{"formula": "orthorhombic Cd₂HgS₃", "sg": "Imm2, no. 44", "case": "(001) in-plane biaxial strain of -0.75%", "xc": "MACE-MPA-0+D3(BJ) (machine-learned potential)", "E_strain [meV atom⁻¹]": 0.258, "average in-plane stress (tensile positive) [GPa]": -0.218}
{"formula": "trigonal ordered GaTe₀.₂₅Se₀.₇₅", "sg": "P3m1, no. 156", "case": "-2.25% axial strain in the [11̄00] direction", "xc": "PBE+D3(BJ)", "E_strain [meV atom⁻¹]": 3.575, "σ_uniaxial (tensile > 0) [GPa]": -1.857}
{"formula": "low clinoenstatite magnesium metasilicate", "case": "(010) in-plane biaxial strain of +0.8%", "xc": "GGA-PBEsol", "E_strain [meV atom⁻¹]": 0.963, "average in-plane stress (tensile positive) [GPa]": 1.823}
{"formula": "Cd2Hg2ZnTe5", "sg": "R3m", "case": "+1.5% biaxial strain in the (0001) plane", "xc": "Stillinger-Weber (force field)", "E_strain [meV atom⁻¹]": 3.660, "average in-plane stress (tensile positive) [GPa]": 1.178}
{"formula": "cubic barium zirconate", "case": "+2.25% axial strain in the [001] direction", "xc": "PET-OMat-S (machine-learned potential)", "E_strain [meV atom⁻¹]": 5.499, "σ_uniaxial (tensile > 0) [GPa]": 5.000}
{"formula": "rhombohedral Li₂SbNbO₆", "sg": "R3̄, no. 148", "case": "uniaxial [112̄0] strain of +2%, laterally clamped", "xc": "GGA-PBEsol", "E_strain [meV atom⁻¹]": 3.480, "σ_uniaxial (tensile > 0) [GPa]": 5.254}
{"formula": "cubic perovskite SrNbO₃", "sg": "Pm3̄m, no. 221", "case": "+2.4% axial strain in the [111] direction", "xc": "PET-OMAD-S (machine-learned potential)", "E_strain [meV atom⁻¹]": 3.275, "σ_uniaxial (tensile > 0) [GPa]": 3.376}
{"formula": "TiZrNTe₂", "case": "isolated sheet, +1.5% in-plane biaxial strain", "xc": "MACE-MPA-0 (machine-learned potential)", "E_strain [meV atom⁻¹]": 4.299, "average in-plane stress (tensile positive) [N/m]": 2.208}
{"formula": "orthorhombic ordered Sn₀.₅Ge₀.₅O₂", "sg": "Cmmm, no. 65", "case": "uniaxial [010] strain of +2.4%, laterally clamped", "xc": "GGA-PBEsol", "E_strain [meV atom⁻¹]": 7.571, "σ_uniaxial (tensile > 0) [GPa]": 9.386}
{"formula": "Mo₂GaC MAX phase", "sg": "P6₃/mmc, no. 194", "case": "+2.4% biaxial strain in (0001), no Poisson relaxation", "xc": "GGA-PBEsol", "remark": "doubtful", "E_strain [meV atom⁻¹]": 17.16}
{"formula": "PtNi4Zn5", "sg": "C2/m", "case": "+3% uniaxial strain along [100], other dimensions held", "xc": "PET-OMat-S (machine-learned potential)", "E_strain [meV atom⁻¹]": 7.492, "σ_uniaxial (tensile > 0) [GPa]": 6.061}
{"formula": "PdMnSbBi", "sg": "P3m1", "case": "+1.5% biaxial strain in the (0001) plane", "xc": "PET-OMat-S (machine-learned potential)", "E_strain [meV atom⁻¹]": 2.571, "average in-plane stress (tensile positive) [GPa]": 1.247}